Crystal, Space group, Case, Functional, Remark, Result
Ag2Cu2TeO6, C2/m, "(001) surface, ending in half a plane of Ag over 2 O", DFT (r2SCAN), -, tensile surface stress averaged over directions -0.4 N/m
(10-11) trigonal CaZn2N2 surface, "P-3m1, No. 164", "top layer Zn, then N, from the bulk band edges", DFT (r2SCAN), -, ionization potential 3.44 eV
trigonal ordered Mg0.125Zn0.875O, "P3m1, No. 156", "Ce_Zn defect, site 1b at 1/3 2/3 0.5", r²SCAN with HSE06 band edges, further charges may be stable, transition level above valence band (+2/+1) 1.71 eV; transition level below conduction band (+2/+1) 1.10 eV
rhombohedral ScSb3Te6, "R-3m, No. 166", "Sb_Sc defect, in the growth that favours it most", r²SCAN+rVV10 with HSE06 band edges, "further charges may be stable; Its formation energy is below zero at every Fermi level, so either the crystal takes up this defect in bulk, or a competing phase that would limit it isn't listed", formation energy with Fermi level at valence band top (charge 0) -0.23 eV
alpha-Al2O3, R-3c, Si on Al's site next to interstitial O, DFT (r2SCAN), -, metastable transition level above valence band (+1/0) 3.34 eV; metastable transition level above valence band (0/-1) 2.80 eV; metastable transition level above valence band (-1/-2) 6.51 eV; metastable transition level above valence band (-2/-3) 6.69 eV
tetragonal MnNi2Al3, "P4/mmm, No. 123", -, DFT (r2SCAN), -, nearest neighbours (Ni–Al) 2.47 Å; nearest neighbours (Mn–Al) 2.65 Å
(010) monoclinic Mg(ClO4)2 surface, "P21/c, No. 14", "top layer O, then Cl and O, from the bulk band edges", DFT (r2SCAN), -, electron affinity 3.43 eV
α-quartz SiO2, "P3221, No. 154", Mg_Si–Li_i, hybrid DFT (HSE06), the host may rearrange around Li_i(-1), binding energy (positive if they attract) (Fermi level at the conduction band's bottom) 0.71 eV
trigonal BiB2O4F, "P32, No. 145", "F_O defect, site 3a at 0.15 0.59 0.31", DD-RSH-CAM, further charges may be stable, transition level above valence band (+1/-1) 5.09 eV; transition level below conduction band (+1/-1) 2.31 eV
beta-Ga2O3, C2/m, C on O's site next to interstitial Ga, DFT (r2SCAN), -, binding energy (positive if they attract) (C_O(0) + Ga_i(+3) → C_O–Ga_i(+3)) 0.29 eV; binding energy (positive if they attract) (C_O(0) + Ga_i(+1) → C_O–Ga_i(+1)) 3.48 eV
tetragonal Al4C2SeS, "I-4, No. 82", "B_C defect, site 2c at 0 0.5 0.25", r²SCAN with HSE06 band edges, -, zero phonon line (hole capture at charge -1) 1.39 eV; relaxation energy (hole capture at charge -1) 0.40 eV; mean phonon energy (hole capture at charge -1) 50 meV; lower bound on the Huang Rhys factor (hole capture at charge -1) 8.0; classical barrier to nonradiative capture (hole capture at charge -1) 0.62 eV; emission peak if radiative (hole capture at charge -1) 0.99 eV
Fe2Cl3F, C2/m, -, r²SCAN+U+rVV10, -, layer electron affinity 3.87 eV; layer thickness between outermost nuclei 3.77 Å; layer spacing in the crystal 6.28 Å; shortest contact between layers 3.49 Å